Simulation summary

[ωB97M-V/C-PCM//B3LYP-D4 with no outer waters] aqueous-phase conversion of [Ga(H₂O)₆]³⁺ to [Ga(C₇H₃NO₄)(H₂O)₃]⁺ by uptake of C₇H₃NO₄²⁻ and loss of 3 H₂O, ligand, in any protonation state: dipicolinate (remark: the same calculation in ωB97M-V/SMD missed its lab check): binding constant expressed as log10 K at 25 °C = 44.2
[PBEsol on HSE06 geometries] zinc-blende Si₀.₅Ge₀.₅, point defect Vac_{Si}, an ordered alloy, charge -3, spin 1/2, about C2v symmetry, nucleus: Ge with 3 Si at 2.43 to 2.47 Å, with the most spin, mean of 2 alike: Voronoi spin population of the atom = 0.135 electrons
[rev-vdW-DF2] solid Gd(C12H22NO2)3 (C12H22NO2 has SMILES CCC(C=C([O-])C(C)(C)C)=NCCOC), molecular crystal, sp. gr. P1̄, Z(primitive) = 2, assumed isotypic with the Nd analogue (remark: this method missed its lab check on differences between like compounds; this functional's sublimation energies depend on the pseudopotentials): sublimation energy at 0 K without ZPE = 184.8 kJ/mol, ΔH_sub(298 K) estimated as ΔE_static − 2RT = 179.8 kJ/mol, crystal dissociation energy into unrelaxed monomers = 200.2 kJ/mol, monomer relaxation energy E(optimized) − E(crystal geometry) = -15.4 kJ/mol
[PBE0-D3(BJ)//ωB97X-D3(BJ)] gas-phase DEA pathway from Zn(O₂CH)₂ to the fragment anion O₂CH⁻ and its neutral counterpart Zn(O₂CH) (remark: not checked against measurements): thermodynamic energy threshold E_thr at 0 K = 0.95 eV
[r2SCAN+rVV10] polar o-phase (Pca21) HfO₂ (101) film with 8 layers of metal ions and vacuum on both sides, polar axis ∥ c, 3 O removed and 3 NH put in instead at each surface of a 36 Å² cell (remark: not checked against measurements; it may have no barrier to the lower form; sensitive to the arrangement of H; only metastable): vacuum level offset ΔE_vac (positive polar face minus negative polar face) = -1.85 eV, ionization energy shift with respect to the bare film (referenced to the bulk band edge, average of both faces) = -0.88 eV
[r2SCAN meta-GGA] amorphous 1:2:1 indium-gallium-zinc oxide, In atom (with a share of the trapped electrons; neighbours O at 2.14, 2.17, 2.28, 2.37 and 2.40 Å; nearest metal In at 2.81 Å; 2.97 Å from the defect) at interstitial H (charge -1; as a hydroxyl; nearest metals Zn at 2.3 Å, Zn at 2.4 Å, Ga at 2.5 Å, In at 2.7 Å and In at 3.0 Å) (remark: a learned potential made the glass; metals trap two of the electrons, and in HSE06 such forms are almost never as stable as charge +1): increase in s-electron count within the atomic sphere relative to the same atom without the defect = 0.08
[B3LYP-D4/C-PCM with no outer waters] [Fe(C₂H₃N₃)(OH)(H₂O)₄]2+ in water, octahedral, sextet, ligand bound by 1 ring N, protonated at ring N; ligand, in any protonation state: 1,2,3-triazole: highest harmonic vibrational frequency = 3811 cm^-1
[DFT (PBEsol)] quartz (SiO₂) (No. 154), Asᵢ migration, path: the lowest for long-range travel along one line, charge -1 (remark: a rival form or path lies close; depends on the cell's size; not checked against measurements): lowest principal value of the migration dipole tensor, P_saddle − ⟨P_ground⟩ with the ground state averaged over its orientations (positive when it dilates the lattice) = -7.0 eV, second-largest eigenvalue of the migration dipole tensor P_sad − ⟨Pgs⟩, ground state averaged over its orientations, positive sign for dilation = -1.6 eV, largest eigenvalue of ΔPij = Pij(saddle) − ⟨Pij(ground state)⟩ averaged over orientations (positive for lattice expansion) = 8.4 eV
[r2SCAN molecular dynamics] clean W(100), one impact of a neutral 15 eV He atom, incident along the normal, on a line that passes 0.19 Å from W 1.5 Å below the top and 0.21 Å from W 4.7 Å below the top, slab at 0 K, depths below the host's highest atom, negative above it (remark: one trajectory, not a mean): instantaneous slab kinetic energy (t = 79.3 fs) = 0.32 eV
[ωB97M-V//PBE0-D3(BJ)] gas-phase reaction SiCl3(NHiPr) → SiHCl3 + HN=CMe2 (remark: not checked against measurements): heat of reaction at 298 K (ΔH, negative if exothermic) = 157.6 kJ/mol, ΔrG (298 K, 1 bar) = 107 kJ/mol, ΔrG (500 K, 1 bar) = 71 kJ/mol, ΔrG (700 K, 1 bar) = 35 kJ/mol
[PBEsol + Boltzmann transport with a constant mean free path] Ca-Pd-Sn compound CaPdSn (No. 62), r2SCAN-optimized geometry with lattice parameters b < a < c (remark: the same calculation in r2SCAN missed its lab check): nH(295 K) from the magnitude of the mean Hall coefficient = 3.05 ×10²² cm⁻³, μH/λ at 295 K (mean free path λ in nm) = 1.05 cm2/V·s
[DFT-LDA] boron-doped wurtzite Al₀.₇₅Sc₀.₂₅N (12.5% of cation sites), σ = 0, single SQS configuration, Al₃₀Sc₁₂B₆N₄₈ (remark: the same calculation in r2SCAN+rVV10 missed its lab check): thickness-mode electromechanical coupling coefficient kt² = 26.4 %
[LAK on r2SCAN geometries] amorphous In-Ga-Zn oxide (In:Ga:Zn = 1:1:2), Zn atom (bonded to 4 O; 3.56 Å from the defect) at interstitial H (charge -1; as H on metal; nearest metals Zn at 1.7 Å, In at 1.9 Å, Ga at 2.9 Å, Zn at 3.4 Å and Zn at 3.5 Å) (remark: such values missed their lab check; a learned potential made the glass; usually not the lowest form at this charge): ⁶⁷Zn C_Q = -20.4 MHz
[transition-state theory on r2SCAN+rVV10] clean Cu(111), reaction [C8H17S]* + HfCp(NMe2)3 → NMe2* + [C8H17S]Hf(C5H5)(NMe2)2 (HfCp(NMe2)3 = (cyclopentadienyl)tris(dimethylamido)hafnium) at a full inhibitor layer of 1-octanethiol (bound by OctSH → C8H17S* + ½ H2; 6.1 per nm²), less one molecule per cell,, 1.48 nm² slab cell, gas phase at 10 Pa (remark: not checked against measurements; a lower path may exist; from a constrained structure, not a true saddle; the final products' energy is unknown; with estimated vibrations): log10(net TOF / s⁻¹) at 150 °C, without competing reactions = -71.1, log10(net TOF / s⁻¹) at 250 °C, without competing reactions = -58.0, log10(net TOF / s⁻¹) at 350 °C, without competing reactions = -49.1
[scalar-relativistic LDA] an isolated pair of neutral B and Ne atoms, lowest electronic state found, spin-unrestricted (remark: unlike r2SCAN's): N↑ − N↓ at 0.15 Å separation = 1, N↑ − N↓ at 0.35 Å separation = 1
[r2SCAN ΔSCF on r2SCAN+rVV10 geometries] clean Ru(0001), C atom (in C8H10ORu; bonded to O and Ru, and to 2 Ru of the surface) of reacted RuCpEt(CO)2 (split into C8H10ORu (on Ru) and CO (on Ru)), surface concentration Γ = 0.99 nm⁻² (remark: not checked against measurements; other products may be lower): core-level C 1s binding-energy shift (relative to C bonded to O and Ru in gaseous RuCpEt(CO)2, after adding the adsorbate-free surface's work function) = -2.05 eV, initial-state part of the C 1s shift (relative to C bonded to O and Ru in gaseous RuCpEt(CO)2, after adding the adsorbate-free surface's work function) = 1.00 eV, final-state (screening) part of the C 1s shift (relative to C bonded to O and Ru in gaseous RuCpEt(CO)2, after adding the adsorbate-free surface's work function) = -3.05 eV